Computed values

When orthorhombic BiTaTe4 in Pmn21, orthorhombic ((001) plane strained biaxially by +1.6%) is calculated with CHGNet 0.3.0+D3(BJ) (machine-learned potential), the energy relative to the unstrained cell is 0.981 meV/atom and the mean in-plane stress, positive in tension is 0.291 GPa.